crystal, case, theory, shortest bond from adsorbate C to surface Ir [Å], C-H bond length within the adsorbate [Å], C-C bond length within the adsorbate [Å]
C2H2 adsorbed on Ir(111) with a precoverage of 7.8 CH nm⁻², 1.03 nm² cell, rev-vdW-DF2, 2.04, 1.09, 1.39